DFT results

* 4H-SiC [P6₃mc, hexagonal], defect pair of a vanadium-for-Si substitution and F in an interstitial position, 4H polytype, charge +1, Cs symmetry, atom: the defect's F, with 1 C and 1 V as neighbours: HSE06 at r²SCAN's lattice (remark: further local modes may be missing) single-atom (Einstein) wavenumber (stiffest axis, with all other atoms held) 809 cm-1